Simulation summary

## c-In2O3, tin–magnesium complex (Sn_In–Mg_In), charge +1, spin 1/2, on the In site with 6 O at a mean 2.18 Å and the In site with 6 O at a mean 2.19 Å, about C1 symmetry, nucleus: In with 6 O at 2.11 to 2.29 Å, 2.29 Å from the atom with the most spin
DD-PBE0 on HSE06 geometries results
e²Qq/h of ¹¹⁵In: 183 MHz
net spin within the atom's Voronoi cell: -0.005 electrons

## Mo [No. 229], ordered alloy formed by replacing 1 out of every 16 Mo atoms with Bi, neutral Mo15Bi supercell, space group Pm-3m, uniaxial tension along [100], transverse stresses relaxed
RPBE results
true stress at 15% elongation: 18.5 GPa
true stress at 17.5% elongation: 16.7 GPa